crystal  system  theory  remark  result
bare RuO2(110)  ordered monolayer of the carboxylic acid C5H10O2 (R-COOH → RCOO* + H*, R = butyl, H* on a surface anion), 2.55 molecules per nm², 1 per cell  BEEF-vdW on rev-vdW-DF2 geometries  not checked against measurements; r2SCAN+rVV10's magnetism here may be an artefact; without spin, though the layer may be magnetic  reaction energy per molecule relative to the uncoated surface and gas-phase molecules (negative = favorable) -2.55 eV
pristine NiAl(110)  ordered monolayer of the thiol C11H22S (R-SH → RS* + ½ H2, R = undec-10-enyl), molecular coverage 3.46 nm⁻², 2 per periodic cell  BEEF-vdW on rev-vdW-DF2 geometries  not checked against measurements  reaction energy per molecule relative to the uncoated surface and gas-phase molecules (negative = favorable) -1.44 eV; substrate work function before coating 4.91 eV
H-capped Ge(111) (every first-layer Ge bearing a single H)  ordered monolayer of the alkyne C6H10 (Ge-H* + R-C≡CH → Ge-CH=CHR*, R = butyl), molecular coverage 3.61 nm⁻², 1 per periodic cell  rev-vdW-DF2  not checked against measurements  reaction energy per molecule relative to the uncoated surface and gas-phase molecules (negative = favorable) -2.15 eV; reaction energy per unit area relative to the uncoated surface and gas-phase molecules (negative = favorable) -7.8 eV/nm²
bare TiN(100)  ordered monolayer of the sulfonic acid C8H18O3S (R-SO3H → RSO3* + ½ H2, R = octyl), 3.2 molecules per nm², 2 per cell  rev-vdW-DF2  not checked against measurements  reaction energy per molecule relative to the uncoated surface and gas-phase molecules (negative = favorable) -3.24 eV; reaction energy per unit area relative to the uncoated surface and gas-phase molecules (negative = favorable) -10.4 eV/nm²; substrate work function before coating 3.19 eV
pristine Ta(110)  ordered monolayer of the phosphonic acid C6H7O3P (R-PO(OH)2 → RPO3* + H2, R = phenyl), molecular coverage 3.72 nm⁻², 2 per periodic cell  r²SCAN+rVV10 on rev-vdW-DF2 geometries  not checked against measurements  reaction energy per molecule relative to the uncoated surface and gas-phase molecules (negative = favorable) -4.82 eV; substrate work function before coating 5.01 eV
pristine Co(0001)  ordered monolayer of the carboxylic acid C12H22O2 (R-COOH → RCOO* + ½ H2, R = undec-10-enyl), molecular coverage 5.44 nm⁻², 2 per periodic cell  optB88-vdW on rev-vdW-DF2 geometries  not checked against measurements  reaction energy per molecule relative to the uncoated surface and gas-phase molecules (negative = favorable) -2.28 eV
pristine ZrN(100)  ordered monolayer of the carboxylic acid C13H26O2 (R-COOH → RCOO* + ½ H2, R = dodecyl), molecular coverage 3.82 nm⁻², 2 per periodic cell  optB88-vdW on rev-vdW-DF2 geometries  not checked against measurements  reaction energy per molecule relative to the uncoated surface and gas-phase molecules (negative = favorable) -4.45 eV
clean rutile SnO2 (110) surface  ordered monolayer of the alcohol C12H26O (R-OH → RO* + H*, R = dodecyl, H* on a surface anion), molecular coverage 4.66 nm⁻², 2 per periodic cell  BEEF-vdW on rev-vdW-DF2 geometries  not checked against measurements; sensitive to the slab's thickness; protons moved, so the layer isn't quite the equation's product  reaction energy per molecule relative to the uncoated surface and gas-phase molecules (negative = favorable) -1.60 eV
pristine Ag(111)  ordered monolayer of the thiol C6HF5S (R-SH → RS* + ½ H2, R = pentafluorophenyl), molecular coverage 2.78 nm⁻², 1 per periodic cell  r²SCAN+rVV10 on rev-vdW-DF2 geometries  not checked against measurements; without the metal adatoms that real thiolates bind  reaction energy per molecule relative to the uncoated surface and gas-phase molecules (negative = favorable) -1.29 eV
bare θ-TaN(0001), Ta termination  ordered monolayer of the amine C8H19N (R-NH2 → RNH2*, R = octyl), molecular coverage 3.84 nm⁻², 2 per periodic cell  BEEF-vdW on rev-vdW-DF2 geometries  not checked against measurements; the uncoated surface has a lower, rebuilt form  reaction energy per molecule relative to the uncoated surface and gas-phase molecules (negative = favorable) -1.28 eV
pristine Rh(111)  ordered monolayer of the phosphonic acid C11H25O4P (R-PO(OH)2 → RPO3H* + ½ H2, R = 11-hydroxyundecyl), molecular coverage 3.22 nm⁻², 1 per periodic cell  r²SCAN+rVV10 on rev-vdW-DF2 geometries  not checked against measurements  reaction energy per molecule relative to the uncoated surface and gas-phase molecules (negative = favorable) -2.66 eV; substrate work function before coating 5.26 eV
pristine Ti(0001)  ordered monolayer of the phosphonic acid C10H6F17O3P (R-PO(OH)2 → RPO3H* + ½ H2, R = 1H,1H,2H,2H-perfluorodecyl), molecular coverage 3.37 nm⁻², 1 per periodic cell  r²SCAN+rVV10 on rev-vdW-DF2 geometries  not checked against measurements; r2SCAN+rVV10's magnetism here may be an artefact; a packing with broken molecules is lower, so the layer may not last; without spin, though the layer may be magnetic  reaction energy per molecule relative to the uncoated surface and gas-phase molecules (negative = favorable) -5.24 eV